DFT results

[r²SCAN+rVV10] In1 La1 Te2 [Amm2]: phonon cutoff frequency = 173 cm⁻¹, highest zone-center longitudinal optical phonon frequency = 168 cm⁻¹, average phonon frequency = 96 cm⁻¹, Debye temperature from the mean lattice vibrational frequency = 185 K, largest phonon band gap = 10 cm⁻¹, zero-point vibrational energy (ZPVE) = 17.9 meV per atom
[DFT (r2SCAN)] ordered Hf0.5Ti0.5N [P4/mmm]: phonon cutoff frequency = 647 cm⁻¹, average phonon frequency = 343 cm⁻¹, Debye temperature from the mean lattice vibrational frequency = 658 K, largest phonon band gap = 130 cm⁻¹, zero-point vibrational energy (ZPVE) = 63.8 meV per atom, specific heat at constant volume at 298 K = 0.305 J/g·K
[DFT (r2SCAN)] Ni1 S8 Ti4 [C2/m]: phonon cutoff frequency = 408 cm⁻¹, average phonon frequency = 236 cm⁻¹, Debye temperature from the mean lattice vibrational frequency = 453 K, largest phonon band gap = 0 cm⁻¹, zero-point vibrational energy (ZPVE) = 43.9 meV per atom, specific heat at constant volume at 298 K = 0.569 J/g·K
[DFT (r2SCAN)] Ga2 O9 Y4 [P2_1/c]: phonon cutoff frequency = 812 cm⁻¹, average phonon frequency = 338 cm⁻¹, Debye temperature from the mean lattice vibrational frequency = 649 K, largest phonon band gap = 51 cm⁻¹, zero-point vibrational energy (ZPVE) = 63.0 meV per atom, specific heat at constant volume at 298 K = 0.459 J/g·K
[DFT (r2SCAN)] Ca2Al2O5 (C2A) [Ima2]: phonon cutoff frequency = 901 cm⁻¹, highest zone-center longitudinal optical phonon frequency = 901 cm⁻¹, average phonon frequency = 404 cm⁻¹, Debye temperature from the mean lattice vibrational frequency = 774 K, largest phonon band gap = 0 cm⁻¹, zero-point vibrational energy (ZPVE) = 75.0 meV per atom
[DFT (r2SCAN)] YSbO4 [P21/c]: phonon cutoff frequency = 796 cm⁻¹, highest zone-center longitudinal optical phonon frequency = 796 cm⁻¹
[r²SCAN+U] La2CoTiO6 [P21/c]: phonon cutoff frequency = 699 cm⁻¹, average phonon frequency = 310 cm⁻¹, Debye temperature from the mean lattice vibrational frequency = 594 K, largest phonon band gap = 66 cm⁻¹, zero-point vibrational energy (ZPVE) = 57.6 meV per atom, specific heat at constant volume at 298 K = 0.421 J/g·K
[DFT (r2SCAN)] Ti1 W3 [P4/mmm]: phonon cutoff frequency = 305 cm⁻¹, average phonon frequency = 177 cm⁻¹, Debye temperature from the mean lattice vibrational frequency = 340 K, largest phonon band gap = 0 cm⁻¹, zero-point vibrational energy (ZPVE) = 32.9 meV per atom, specific heat at constant volume at 298 K = 0.156 J/g·K
[DFT (r2SCAN)] Cl1 H3 Li4 O3 [P2_1/m]: phonon cutoff frequency = 3798 cm⁻¹, highest zone-center longitudinal optical phonon frequency = 3798 cm⁻¹, average phonon frequency = 710 cm⁻¹, Debye temperature from the mean lattice vibrational frequency = 1362 K, largest phonon band gap = 2951 cm⁻¹, zero-point vibrational energy (ZPVE) = 132.0 meV per atom
[DFT (r2SCAN)] In2 S8 Zn5 [I-4m2]: phonon cutoff frequency = 358 cm⁻¹, highest zone-center longitudinal optical phonon frequency = 355 cm⁻¹, average phonon frequency = 205 cm⁻¹, Debye temperature from the mean lattice vibrational frequency = 394 K, largest phonon band gap = 61 cm⁻¹, zero-point vibrational energy (ZPVE) = 38.2 meV per atom
[DFT (r2SCAN)] SrCaO2 [R-3m]: phonon cutoff frequency = 520 cm⁻¹, highest zone-center longitudinal optical phonon frequency = 520 cm⁻¹, average phonon frequency = 255 cm⁻¹, Debye temperature from the mean lattice vibrational frequency = 489 K, largest phonon band gap = 0 cm⁻¹, zero-point vibrational energy (ZPVE) = 47.4 meV per atom
[r²SCAN+rVV10] Br2 Cd1 O2 Pb2 [C2/m]: phonon cutoff frequency = 502 cm⁻¹, highest zone-center longitudinal optical phonon frequency = 502 cm⁻¹, average phonon frequency = 170 cm⁻¹, Debye temperature from the mean lattice vibrational frequency = 326 K, largest phonon band gap = 98 cm⁻¹, zero-point vibrational energy (ZPVE) = 31.6 meV per atom
[r²SCAN+rVV10] Ag2HgSiTe4 [I-42m] (remark: may be too low, without LO-TO splitting): phonon cutoff frequency = 358 cm⁻¹
[DFT (r2SCAN)] SrB4O7 [Pmn21]: phonon cutoff frequency = 1348 cm⁻¹, highest zone-center longitudinal optical phonon frequency = 1348 cm⁻¹, average phonon frequency = 645 cm⁻¹, Debye temperature from the mean lattice vibrational frequency = 1237 K, largest phonon band gap = 0 cm⁻¹, zero-point vibrational energy (ZPVE) = 119.9 meV per atom
[r²SCAN+U] B2 Ba1 Mn1 O6 [R-3]: phonon cutoff frequency = 1345 cm⁻¹, highest zone-center longitudinal optical phonon frequency = 1321 cm⁻¹, average phonon frequency = 519 cm⁻¹, Debye temperature from the mean lattice vibrational frequency = 996 K, largest phonon band gap = 203 cm⁻¹, zero-point vibrational energy (ZPVE) = 96.5 meV per atom
[DFT (r2SCAN)] Bi1 Ca1 O6 Rh1 [P-31c] (remark: has imaginary modes; may be too low, without LO-TO splitting): phonon cutoff frequency = 651 cm⁻¹
[r²SCAN+rVV10] Bi3 Se4 [R-3m]: phonon cutoff frequency = 159 cm⁻¹
[r²SCAN+rVV10] BaYAgTe2S [Cmcm]: phonon cutoff frequency = 265 cm⁻¹, highest zone-center longitudinal optical phonon frequency = 261 cm⁻¹, average phonon frequency = 118 cm⁻¹, Debye temperature from the mean lattice vibrational frequency = 226 K, largest phonon band gap = 0 cm⁻¹, zero-point vibrational energy (ZPVE) = 21.9 meV per atom
[r²SCAN+U] MgCrF6 [R-3]: phonon cutoff frequency = 724 cm⁻¹, highest zone-center longitudinal optical phonon frequency = 724 cm⁻¹, average phonon frequency = 326 cm⁻¹, Debye temperature from the mean lattice vibrational frequency = 625 K, largest phonon band gap = 22 cm⁻¹, zero-point vibrational energy (ZPVE) = 60.6 meV per atom
[DFT (r2SCAN)] Th2N2S [P-3m1]: phonon cutoff frequency = 610 cm⁻¹, highest zone-center longitudinal optical phonon frequency = 609 cm⁻¹, average phonon frequency = 268 cm⁻¹, Debye temperature from the mean lattice vibrational frequency = 515 K, largest phonon band gap = 0 cm⁻¹, zero-point vibrational energy (ZPVE) = 49.9 meV per atom
[r²SCAN+U] alpha-titanium(II) oxide (remark: may be too low, without LO-TO splitting): phonon cutoff frequency = 595 cm⁻¹
[DFT (r2SCAN)] CaCu5-type SrPt5: phonon cutoff frequency = 230 cm⁻¹, average phonon frequency = 116 cm⁻¹, Debye temperature from the mean lattice vibrational frequency = 223 K, largest phonon band gap = 0 cm⁻¹, zero-point vibrational energy (ZPVE) = 21.6 meV per atom, specific heat at constant volume at 298 K = 0.137 J/g·K
[DFT (r2SCAN)] S1 Ti2 [Pnnm]: phonon cutoff frequency = 421 cm⁻¹, average phonon frequency = 264 cm⁻¹, Debye temperature from the mean lattice vibrational frequency = 506 K, largest phonon band gap = 0 cm⁻¹, zero-point vibrational energy (ZPVE) = 49.1 meV per atom, specific heat at constant volume at 298 K = 0.508 J/g·K
[r²SCAN+rVV10] Ag2MnGeTe4 [I-42m] (remark: may be too low, without LO-TO splitting): phonon cutoff frequency = 227 cm⁻¹